formula & space group & theory & computed least direct gap [eV] \\
\hline
LaAuSn & F-43m & HSE06 & 0.86 \\
Rb2Mn3SnAs4 & Cm & HSE06 & 0.68 \\